DFT results

RPBE gives Mn diffusion along the Σ19 (331)[1-10] symmetric tilt grain boundary in fcc Cu (remark: the same calculation in r2SCAN missed its lab check) a segregation energy, E_seg, with respect to the most stable bulk site in Cu (negative for attraction) of -0.15 eV.